Computed values

1. monoclinic AgW3 (space group P2/m), (010) in-plane biaxial strain of +1%: DFT-PBE longest distance from W to its first shell of neighbours 3.413 Å, strain normal to the (010) plane -0.929 %
2. NbW2MoSe8 (space group Pmm2), -2.4% uniaxial strain along [001]: PBE+D3(BJ) longest distance from W to its first shell of neighbours 2.544 Å, mean transverse strain 0.457 %
3. W2Mo2SeTe7 (space group Pm), -1% biaxial strain in the (001) plane: PBE+D3(BJ) longest distance from W to its first shell of neighbours 2.827 Å, strain normal to the (001) plane 1.869 %
4. NbW2Si6 (space group Fmmm), +2% uniaxial strain along [001]: DFT-PBEsol longest distance from W to its first shell of neighbours 2.680 Å, mean transverse strain -0.232 %
5. orthorhombic ordered W0.25Mo0.75S2 (space group Pmm2), (010) in-plane biaxial strain of -1.2%: PBE+D3(BJ) longest distance from W to its first shell of neighbours 2.397 Å, strain normal to the (010) plane 0.420 %
6. monoclinic Na6O8SiW (space group P2), (100) in-plane biaxial strain of -0.5%: DFT-PBEsol longest distance from W to its first shell of neighbours 1.878 Å, strain normal to the (100) plane 0.258 %
7. monoclinic Mo2S7SeW2 (space group Pm), ε_[010] = -2%, uniaxial: PBE+D3(BJ) longest distance from W to its first shell of neighbours 2.519 Å, mean transverse strain 0.338 %
8. W2MoSi6 (space group C222): DFT-PBEsol longest distance from W to its first shell of neighbours 2.662 Å
9. orthorhombic ordered W0.5Mo0.5 (space group Pmmm): DFT-PBEsol longest distance from W to its first shell of neighbours 2.724 Å
10. triclinic tungstic oxide (space group P1), (001) in-plane biaxial strain of -1.5%: DFT-PBE longest distance from W to its first shell of neighbours 2.048 Å, strain normal to the (001) plane 2.286 %
11. orthorhombic N8W3 (space group Cmmm), (100) in-plane biaxial strain of +1%: DFT-PBE longest distance from W to its first shell of neighbours 2.270 Å, strain normal to the (100) plane -0.639 %
12. orthorhombic tungsten dioxydifluoride (space group Pmc21): rev-vdW-DF2 (remark: doubtful) longest distance from W to its first shell of neighbours 2.116 Å
13. orthorhombic Mo2W (space group Fmmm): DFT-PBE longest distance from W to its first shell of neighbours 2.750 Å
14. monoclinic ordered W0.375Mo0.625 (space group C2), (001) in-plane biaxial strain of -1.2%: DFT-r2SCAN longest distance from W to its first shell of neighbours 2.769 Å, strain normal to the (001) plane 1.046 %
15. monoclinic O5SnW (space group Pm), ε_[001] = -2.4%, uniaxial: DFT-PBE longest distance from W to its first shell of neighbours 2.043 Å, mean transverse strain 0.354 %
16. orthorhombic MoS9W2 (space group Cmmm), pressure: 4 GPa: DFT-PBEsol longest distance from W to its first shell of neighbours 2.312 Å, change in volume -4.878 %
17. W2GeSi3 (space group Amm2), -3% biaxial strain in the (100) plane: DFT-PBEsol longest distance from W to its first shell of neighbours 2.648 Å, strain normal to the (100) plane 1.098 %
18. orthorhombic HfO5W (space group Pmn21), ε_[100] = -0.5%, uniaxial: DFT-PBEsol longest distance from W to its first shell of neighbours 2.124 Å, mean transverse strain 0.138 %
19. monoclinic ordered W0.75Mo0.25Te2 (space group Pm), pressure: 2 GPa: PBE+D3(BJ) longest distance from W to its first shell of neighbours 2.847 Å, change in volume -3.661 %
20. orthorhombic IrO4W (space group Pmmm), ε_[100] = +0.5%, uniaxial: DFT-PBE longest distance from W to its first shell of neighbours 2.061 Å
21. TaWC2 (space group C2/m), -0.75% biaxial strain in the (001) plane: DFT-PBEsol longest distance from W to its first shell of neighbours 2.277 Å, strain normal to the (001) plane 0.569 %
22. W2MoSi4Ge2 (space group C2), -3.6% biaxial strain in the (001) plane: DFT-PBE longest distance from W to its first shell of neighbours 2.687 Å, strain normal to the (001) plane 2.686 %
23. orthorhombic Mo2Se8TaW (space group Pmm2): PBE+D3(BJ) longest distance from W to its first shell of neighbours 2.541 Å
24. orthorhombic Ge6Ta2W (space group C222), ε_[100] = -1.5%, uniaxial: DFT-PBE longest distance from W to its first shell of neighbours 2.912 Å, mean transverse strain 0.301 %